At the MACE-MPA-0 (machine-learned potential) level, a neutral O-site vacancy in t-HfO2 (supercell of 24 atoms, under oxygen-rich conditions) shows a formation energy of 5.76 eV. According to DFT-PBE, a neutral Al-site vacancy in AlCu3 (P4/mmm) (supercell of 32 atoms, under aluminum-rich conditions) has a formation energy of 1.75 eV. At the DFT-PBE level, a neutral In-site vacancy in InLi3 (I4/mmm) (supercell of 32 atoms, under lithium-rich conditions) shows a formation energy of 0.28 eV. According to DFT-r2SCAN, a neutral O-site vacancy (next to 1 Mn) in K2NiF4-type MnSr2O4 (supercell size: 28 atoms, reference: pure elements) has a formation energy of 4.11 eV. At the PET-OMat-S+D3(BJ) (machine-learned potential) level, a neutral Br-on-I antisite defect in CsGeBr2I (Pm) (supercell size: 30 atoms, reference: pure elements) shows a formation energy of -0.41 eV. At the DFT-PBE level, a neutral O-site vacancy (next to 3 Hf and 1 Zr) in ordered Hf0.5Zr0.25Ti0.25O2 (Pm) (supercell size: 24 atoms, reference: pure elements) (remark: doubtful: it includes the strain energy of another functional's geometry) shows a formation energy of 6.09 eV. According to DFT-r2SCAN, a neutral Be-site vacancy (site 3 of 3) in ordered Be5Hf0.5Zr0.5 (P6/mmm) (supercell size: 36 atoms, reference: pure elements) has a formation energy of 2.69 eV. According to r2SCAN+rVV10, a neutral Se-on-Pd antisite defect in PdSe2 (Pbca) (supercell of 24 atoms, under selenium-rich conditions) has a formation energy of 1.50 eV. At the DFT-PBEsol level, a neutral F interstitial in rutile TiO2 (P42/mnm) (24-atom cell, Ti-rich) shows a formation energy of 1.04 eV. At the DFT-PBEsol level, a neutral Mo-on-Zr antisite (site 1 of 2) in Zr3MoC4 (R-3m) (32-atom cell, from the pure elements) shows a formation energy of 1.94 eV. At the DFT-PBE level, a neutral Mo-site vacancy in MoNb (Cmmm) (supercell of 32 atoms, under molybdenum-rich conditions) shows a formation energy of 3.68 eV. According to DFT-PBEsol, a neutral C-on-Si antisite defect (next to 1 C) in Si2CGe (R3m) (supercell size: 28 atoms, reference: pure elements) has a formation energy of -0.02 eV. According to DFT-PBEsol, a neutral Ge-site vacancy in GeSb2Se4 (R-3m) (supercell size: 28 atoms, reference: pure elements) (remark: doubtful) has a formation energy of 1.03 eV. According to DFT-r2SCAN, a neutral In-site vacancy (11-fold site) in BiIn2 (P-6m2) (supercell of 27 atoms, under bismuth-rich conditions) (remark: doubtful: it includes the strain energy of another functional's geometry) has a formation energy of 0.38 eV. At the DFT-PBEsol level, a neutral native S interstitial in ordered PbS0.8Se0.2 (C2/m) (supercell size: 30 atoms, reference: pure elements) shows a formation energy of 1.32 eV. At the BLYP level, a neutral Li interstitial defect in ordered In0.5Ga0.5AlO3 (R3) (supercell size: 40 atoms, reference: pure elements) (remark: doubtful: it includes the strain energy of another functional's geometry) shows a formation energy of 1.22 eV. At the DFT-PBEsol level, a neutral Cu interstitial defect in ordered Ge0.5Si0.5C (R3m) (supercell size: 28 atoms, reference: pure elements) (remark: doubtful: it includes the strain energy of another functional's geometry) shows a formation energy of 3.96 eV. According to PBE+D4, a neutral Te vacancy in a sheet of GaTe (36-atom cell, Te-rich) (remark: doubtful: it includes the strain energy of another functional's geometry) has a formation energy of 2.68 eV. At the DFT-r2SCAN level, a neutral Zr-site vacancy in epsilon-ZrH2 (I4/mmm) (supercell of 24 atoms, under hydrogen-rich conditions) (remark: doubtful: the cell, or its vacuum, may be too small for this result) shows a formation energy of 0.92 eV. According to PET-OMat-S+D3(BJ) (machine-learned potential), a neutral S-on-Se antisite in Hf2ZrS4Se2 (C2/m) (27-atom cell, from the pure elements) has a formation energy of -0.54 eV. According to MACE-MPA-0 (machine-learned potential), a neutral Sn-site vacancy in SnGe6C (P3m1) (supercell size: 32 atoms, reference: pure elements) has a formation energy of 3.35 eV. According to MACE-MPA-0 (machine-learned potential), a neutral Zn-site vacancy (next to 3 Se and 1 Te) in ordered ZnSe0.5Te0.5 (R3m) (supercell size: 28 atoms, reference: pure elements) has a formation energy of 1.77 eV. According to DFT-r2SCAN, a neutral Ni-site vacancy (6-fold site) in polydymite (Ni3S4) (supercell of 28 atoms, under nickel-rich conditions) has a formation energy of 2.75 eV. At the r2SCAN+rVV10 level, a neutral C interstitial in Ni4GeSi3 (Pm) (32-atom cell, from the pure elements) (remark: doubtful: it includes the strain energy of another functional's geometry) shows a formation energy of 2.66 eV.